{"formula": "paramontroseite VO2", "sg": "Pnma", "case": "Hf substituting for V, 1 in 8", "xc": "DFT-HSE06", "total spin magnetic moment of the cell [Bohr magnetons]": 7}
{"formula": "Rb2LiAlH6 (rubidium lithium aluminum hydride)", "sg": "Fm-3m, No. 225", "case": "Ba substituting for Rb (BaRb), on 1 of 8 sublattice sites", "xc": "SCAN", "remark": "doubtful", "total spin magnetic moment of the cell [Bohr magnetons]": 0.396, "maximum site-projected spin moment [Bohr magnetons]": 0.020}